Calculated properties

We ran DFT-r2SCAN on Si64Zn [P-43m] and found that its mean net atomic charge of Zn from Bader analysis is 0.18 e and its mean net atomic charge of Si from Bader analysis is 0.00 e.